Calculated properties

Tl2HgGeS4 (I-42m)
functional: HSE06+D3
computed smallest direct gap: 1.45 eV
computed Eg^SOC: 1.22 eV
density ρ: 7.06 g/cc
E_compound − E_competing phases: 11 meV atom⁻¹

monoclinic Cs₂Ag₂F₁₃ (C2, no. 5)
functional: r²SCAN
mean atomic volume: 18.3 Å3/atom

monoclinic GdRh₅Cd₃B (P2/m, no. 10)
functional: r²SCAN
density ρ: 10.71 g/cc
E_compound − E_competing phases: 116 meV atom⁻¹
cohesive energy (E_coh): 4.43 eV atom⁻¹
density of states at the Fermi level: 0.46 per eV per atom

MgMn2Cr2Se6 (R-3)
functional: r²SCAN
density ρ: 5.30 g/cc
E_compound − E_competing phases: 61 meV atom⁻¹
cohesive energy (E_coh): 3.71 eV atom⁻¹

rhombohedral ZrV₂N₂ (R3̄m, no. 166)
functional: PBE
E_form: -1.09 eV atom⁻¹

Mn(SO4)(OH) (C2/c)
functional: PBE+U
E_form: -1.70 eV atom⁻¹

cubic LiMgPdSb (F4̄3m, no. 216)
functional: HSE06
mean atomic volume: 17.1 Å3/atom

monoclinic Cs₂WO₂F₄ (C2/m, no. 12)
functional: r2SCANh
E_form: -2.76 eV atom⁻¹